Simulation summary

CaPt₃ in Pm-3m, no. 221 | DFT-r2SCAN | formation energy per atom: -0.64 eV per atom
Bi2Sn2S5 in P-3m1 | r2SCAN+rVV10 | formation energy per atom: -0.43 eV per atom
gallium sesquitelluride in Cc, no. 9 | DFT-r2SCAN | formation energy per atom: -0.40 eV per atom [experiment: Ga2Te3 (α, F-43m): formation enthalpy -239 kJ/mol]
Li₂NiOF₂ in I4/mmm, no. 139 | r2SCAN+rVV10 | formation energy per atom: -2.46 eV per atom